CaY$_2$Se$_4$ [P2/m] / GGA-PBEsol / formation enthalpy: -1.93 eV/atom
Ni$_3$Cu$_2$Al$_5$ [P4/mmm] / GGA-PBE / formation enthalpy: -0.48 eV/atom
Li$_2$PdH$_4$ [I4/mmm] / PET-OMat-S (machine-learned potential) / formation enthalpy: -0.34 eV/atom
VW2Si4Ge2 [Cm] / GGA-PBEsol / formation enthalpy: -0.34 eV/atom
NbMoN$_2$ [Pmm2] / PW91 (remark: doubtful: it includes the strain energy of another functional's geometry) / formation enthalpy: -1.00 eV/atom
Bi2O2ClBr [P21/m] / PBE+D3(BJ) / formation enthalpy: -1.35 eV/atom
Ag$_3$LiS$_2$ [Ibam] / PBE+D3(BJ) (remark: doubtful: it includes the strain energy of another functional's geometry) / formation enthalpy: -0.40 eV/atom
PbSnSSe [R3m] / GGA-PBE / formation enthalpy: -0.49 eV/atom
Ba2Ag2PBi [P-6m2] / GGA-PBEsol / formation enthalpy: -0.67 eV/atom
ordered Zr$_{0.5}$Ti$_{0.5}$Te$_2$ [P2/m], two-dimensional structure, number of layers: 1 / PBE+D3(BJ) / formation enthalpy: -0.63 eV/atom
ordered W$_{0.5}$Mo$_{0.5}$TeSe, two-dimensional structure / optB88-vdW / formation enthalpy: -0.29 eV/atom
TaW$_6$ [C2/m] / r²SCAN (remark: doubtful: it includes the strain energy of another functional's geometry) / formation enthalpy: -0.06 eV/atom